DFT results

| Compound | Functional | Remark | Thermodynamic threshold (T = 0 K) [eV] |
|---|---|---|---|
| MoBr(CO)2⁻ formation through loss of neutral CO in DEA to gaseous MoBr(CO)3 | PBE0-D3(BJ)//ωB97X-D3(BJ) | not checked against measurements | -0.49 |
| gas-phase ion-pair formation e⁻ + Se(NMe2)2 → Se(NMe2)⁺ + NMe2⁻ + e⁻ | r2SCAN-D4//ωB97X-D3(BJ) | not checked against measurements | 8.91 |
| gas-phase ion-pair formation e⁻ + SiH3(OEt) → SiH3⁻ + OEt⁺ (rearranged) + e⁻ | B2GP-PLYP-D3(BJ)//ωB97X-D3(BJ) | not checked against measurements | 9.74 |
| dissociative ionization of gaseous SiF(OH)3 by electron impact to give SiF(OH)2 + OH⁺ + 2 e⁻ | CCSD(T)//ωB97X-D3(BJ) | not checked against measurements | 18.87 |
| gas-phase ion-pair formation e⁻ + B(tBu)Cl2 → BCl2⁻ + tBu⁺ + e⁻ | PBE0-D3(BJ)//ωB97X-D3(BJ) | not checked against measurements | 9.48 |
| the gas-phase ion-pair formation e⁻ + GaMe(NH3) → Ga(NH3)⁺ + CH3⁻ + e⁻ | CCSD(T)//ωB97X-D3(BJ) | not checked against measurements | 7.56 |
| electron-impact fragmentation of SiHCl2 gas into the cation SiCl2⁺ and the atomic anion H⁻ | PBE0-D3(BJ)//ωB97X-D3(BJ) | not checked against measurements | 10.94 |
| gas-phase dissociative ionization e⁻ + Zr(NMe2)(OH)3 → Zr(NMe2)(OH)2 + OH⁺ + 2 e⁻ | r2SCAN-D4//ωB97X-D3(BJ) | not checked against measurements | 18.17 |
| the gas-phase ion-pair formation e⁻ + As(SH)3 → As(SH)2⁺ + SH⁻ + e⁻ | r2SCAN-D4//ωB97X-D3(BJ) | not checked against measurements | 7.57 |
| the gas-phase dissociative ionization e⁻ + Si(SH)3 → Si(SH)2 + SH⁺ + 2 e⁻ | PBE0-D3(BJ)//ωB97X-D3(BJ) | not checked against measurements | 12.45 |
| gas-phase dissociative ionization e⁻ + SiBr(OMe)3 → SiBr(OMe)2⁺ + OCH3 + 2 e⁻ | r2SCAN-D4//ωB97X-D3(BJ) | not checked against measurements | 11.58 |
| ionizing collision of an electron with a free Mo(CF3)F5 molecule producing Mo(CF3)F4 + F⁺ + 2e | PBE0-D3(BJ)//ωB97X-D3(BJ) | not checked against measurements | 20.80 |
| the gas-phase dissociative electron attachment e⁻ + POF → PO + F⁻ | PBE0-D3(BJ)//ωB97X-D3(BJ) | not checked against measurements | 2.26 |
| the gas-phase dissociative electron attachment e⁻ + GeHBr3 → GeBr3⁻ + H | B2GP-PLYP-D3(BJ)//ωB97X-D3(BJ) | not checked against measurements | -0.72 |
| the gas-phase dissociative electron attachment e⁻ + VH4 → VH3 + H⁻ | CCSD(T)//ωB97X-D3(BJ) | not checked against measurements | 1.07 |
| the gas-phase dissociative ionization e⁻ + ZrHF3 → ZrF3 + H⁺ + 2 e⁻ | r2SCAN-D4//ωB97X-D3(BJ) | not checked against measurements | 16.65 |